First-principles data

gas-phase reaction Ru(PF3)4 → Ru(PF3)3 + PF3
functional: a collision-limit estimate on ωB97M-V//PBE0-D3(BJ)
remark: not checked against measurements; a ground state's spin is unsure
log10 of the upper limit to the high-pressure-limit rate constant (s⁻¹) at 200 °C: -0.2
log10 of the upper limit to the high-pressure-limit rate constant (s⁻¹) at 300 °C: 3.2
log10 of the upper limit to the high-pressure-limit rate constant (s⁻¹) at 400 °C: 5.6

the gas-phase reaction RhCp(CO)(SMe2) → RhCp(CO) + Me2S
functional: a collision-limit estimate on r²SCAN-D4//PBE0-D3(BJ)
remark: not checked against measurements; the program warned about an electronic state; a ground state's spin is unsure
log10 of the upper limit to the high-pressure-limit rate constant (s⁻¹) at 200 °C: -0.9
log10 of the upper limit to the high-pressure-limit rate constant (s⁻¹) at 300 °C: 2.6
log10 of the upper limit to the high-pressure-limit rate constant (s⁻¹) at 400 °C: 5.0